First-principles data

According to PET-OMat-S (machine-learned potential), MgZn3S2Se2 (Pm) has a ΔHf of -0.9 eV atom⁻¹.
At the DFT-LDA level, the SrNiAl2 (11-20) surface (#166) (12.5 Å film) shows a work function φ of 3.7 eV.
According to HSE06+D3, an ultrathin sheet of SnSSe (#15) (2 layers) has a conduction band minimum below the vacuum level of 5.0 eV.
According to DFT (r2SCAN), TaNb3W3Mo (#160) has a lattice parameter along the a axis of 4.556 angstrom and a cell length c of 22.39 angstrom.